Calculated properties

DFT-LDA predicts that RbVN2 (Fd-3m, #227) has a polycrystalline Poisson's ratio ν (Hill average) of 0.364, a polycrystalline P-wave velocity of 6.386 km/s, a vt (polycrystal) of 2.950 km/s and an elastic Debye temperature θD of 384.5 K.